Calculated properties

According to DFT (LDA), zinc blende AlN with Sc on 8.33% of the cation sites (stress-free, one quasi-random Al44Sc4N48 cell) has an a lattice parameter of 4.381 Å.